Simulation summary

Task: estimate the DFT-PBEsol result for the (110) surface of Hf4CuZn3 (space group P4/mmm) (6.8 Å film).
Answer: γ_surf 1.92 J m⁻²

Q: What does DFT-PBEsol give for the (110) surface plane of Tb-Hg compound TbHg (space group Pm-3m) (5.2-Å-thick slab)?
A: The average nearest-neighbor distance is 3.097 Å, the distance between the top and bottom atomic planes of the slab is 2.686 Å and the smallest interatomic separation is 3.097 Å.

Q: What does r2SCAN+D3(BJ) give for a neutral vacancy on the plutonium sublattice (VPu) in PuNTe (space group P4/nmm) (24-site supercell)?
A: The average DOS within approximately ±0.4 eV of the Fermi level is 0.743 states/eV per atom, the spin polarisation in the vicinity of the Fermi level is 22.71 %, the total spin magnetic moment of the cell is 23.27 μB and the largest atomic spin magnetic moment is 3.392 μB.

Q: What does DFT (LDA) give for a two-dimensional crystal of tin platinum selenide Sn2PtSe6 (space group R-3) (1-layer)?
A: The enthalpy of formation is -0.34 eV atom⁻¹.